Computed values

Calculations on a Zn atom (neighbours O at 1.85, 1.91, 1.96 and 2.16 Å; nearest metal Zn at 2.75 Å; 2.4 Å from the defect) at an O vacancy (charge +2; the missing O was bonded to 1 In, 1 Ga and 1 Zn; nearest metals In at 2.1 Å, Ga at 2.3 Å, Zn at 2.4 Å, In at 3.0 Å and In at 3.4 Å) in amorphous InGaZnO4 with HSE06 ΔSCF on r²SCAN geometries (remark: not checked against measurements; a learned potential made the glass; without the cell's charged background, about 0.2 eV higher per unit of positive charge) yield a core-level Zn 2p binding-energy shift (relative to its element's mean in the defect-free film) of 0.08 eV.